First-principles data

Na3PtGa3O8 [R-3m] by r²SCAN -> mean electron mass 0.94 m_e
C4H4N4O [P21/c] by r2SCAN+rVV10 -> mean electron mass 10.00 m_e
C14H30N2O14 [P-1] by r2SCAN+rVV10 -> mean electron mass 8.60 m_e
C2H3Cd2N3O5S [C2/c] by r2SCAN+rVV10 -> mean electron mass 0.60 m_e
Rb3Bi(AsO4)2 [P-3m1] by r²SCAN -> mean electron mass 0.47 m_e
TlMn2InBr8 [C2/m] by r2SCAN+U+rVV10 -> mean electron mass 2.30 m_e
Ag2BeSiO4 [Pca21] by r²SCAN -> mean electron mass 0.46 m_e
rubidium strontium fluoride (RbSrF3) [P4/mbm] by r²SCAN -> mean electron mass 0.53 m_e